Simulation summary

near-interface V_W in a-HfO2/1L WS2, 3.1 Å from interface 2 on the monolayer WS2 side, 6-fold S-coordinated site | HSE06+D3(BJ) (remark: one site in one model; one charge is only metastable; includes a wider rearrangement of the stack; not converged with the cell's size; a broken-symmetry spin state; this method missed its lab check) | transition level above valence band of monolayer WS2 (+4/+3): -0.33 eV | transition level below conduction band of monolayer WS2 (+4/+3): 2.40 eV | transition level above valence band of amorphous HfO2 (+4/+3): 1.02 eV | transition level below conduction band of amorphous HfO2 (+4/+3): 4.54 eV